DFT results

According to r2SCAN, HfZr4N (C2/c) has a shear modulus of 61 GPa and a modulus of elasticity of 157 GPa.
According to r2SCAN, Au7PS6 (P213, #198) has a shear modulus of 3 GPa and a modulus of elasticity of 8 GPa.
At the r2SCAN level, Mg2Pd5Te (Pbam) shows a shear modulus of 29 GPa and a modulus of elasticity of 81 GPa.
According to r²SCAN+rVV10, AgAu (R-3m, #166) has a shear modulus of 30 GPa and a modulus of elasticity of 84 GPa.
According to r²SCAN+rVV10, K2CdSnO4 (P2/c, #13) has a shear modulus of 49 GPa and a modulus of elasticity of 127 GPa.
At the r²SCAN+rVV10 level, Sc3Cu4Si4 (Immm, #71) shows a shear modulus of 92 GPa and a modulus of elasticity of 223 GPa.
At the r2SCAN level, Hf2Ti3C4 (C2/m, #12) shows a shear modulus of 153 GPa and a modulus of elasticity of 366 GPa.
According to r²SCAN+rVV10, AgZnGaS3 (Cm) has a shear modulus of 25 GPa and a modulus of elasticity of 68 GPa.
At the r2SCAN level, RhIn3 (P42/mnm, #136) shows a shear modulus of 49 GPa and a modulus of elasticity of 125 GPa.
According to r2SCAN, CdAlAsS (R3m, #160) has a shear modulus of 30 GPa and a modulus of elasticity of 78 GPa.
At the r2SCAN level, Zr3Al3C (Fd-3m, #227) shows a shear modulus of 84 GPa and a modulus of elasticity of 209 GPa.
At the r2SCAN level, Ca7Nb8VF48 (P-1, #2) shows a shear modulus of 12 GPa and a modulus of elasticity of 22 GPa.